Computed values

Calculations on Ru₂SrPbO₆ [Fm3̄m, #225] (at 1.5 GPa) with PBEsol yield a spin polarisation near the Fermi level of 14.88 %.